Calculated properties

With RPBE ΔSCF on r²SCAN+rVV10 geometries, we obtain for a P atom (bonded to 3 Cl, and to Ru of the surface) of intact adsorbed PCl3 on Ru(0001), with a quarter layer of O in hcp hollows (2×2) (coverage 0.99 per nm²) (remark: not checked against measurements; at best metastable, as a reacted form is lower) an EB(P 2p3/2) + Φ(adsorbate-free surface) − EB(P 2p3/2 of P bonded to 3 Cl in gas-phase PCl₃) of -2.62 eV.